First-principles data

crystal & symmetry & method & result \\
\hline
CaLaAgSi3 & Fmmm & r2SCAN & orbital-resolved DOS at E$_{F}$ for Ca 3d (eV⁻¹ per Ca atom) 0.51; orbital-resolved DOS at E$_{F}$ for La 5d (eV⁻¹ per La atom) 0.90; orbital-resolved DOS at E$_{F}$ for La 4f (eV⁻¹ per La atom) 0.080; orbital-resolved DOS at E$_{F}$ for Ag 4d (eV⁻¹ per Ag atom) 0.045; orbital-resolved DOS at E$_{F}$ for Si 3p (eV⁻¹ per Si atom) 0.19 \\
La4Mg3Rh2 & P2/m & r2SCAN & orbital-resolved DOS at E$_{F}$ for La 5d (eV⁻¹ per La atom) 0.87; orbital-resolved DOS at E$_{F}$ for La 4f (eV⁻¹ per La atom) 0.076; orbital-resolved DOS at E$_{F}$ for Rh 4d (eV⁻¹ per Rh atom) 0.21 \\
Ba$_{4}$Cu$_{3}$O$_{9}$Y & #223 & r2SCAN & orbital-resolved DOS at E$_{F}$ for Ba 5d (eV⁻¹ per Ba atom) 0.007; orbital-resolved DOS at E$_{F}$ for Y 4d (eV⁻¹ per Y atom) 0.021; orbital-resolved DOS at E$_{F}$ for Cu 3d (eV⁻¹ per Cu atom) 0.22; orbital-resolved DOS at E$_{F}$ for O 2p (eV⁻¹ per O atom) 0.081 \\
Nb$_{4}$S$_{8}$Zr & #194 & r2SCAN & orbital-resolved DOS at E$_{F}$ for Zr 4d (eV⁻¹ per Zr atom) 0.40; orbital-resolved DOS at E$_{F}$ for Nb 4d (eV⁻¹ per Nb atom) 0.041; orbital-resolved DOS at E$_{F}$ for S 3p (eV⁻¹ per S atom) 0.006 \\